PET-OMat-S (machine-learned potential) run on trigonal Sn3SSeTe [P3m1] finished: G_H = 17.37 GPa, isotropic Young's modulus in the Voigt–Reuss–Hill (VRH) scheme = 44.21 GPa, ν_H = 0.273, polycrystalline longitudinal sound velocity = 3.117 km/s, transverse elastic wave velocity in the polycrystal = 1.742 km/s, Debye characteristic temperature from elastic data = 188.4 K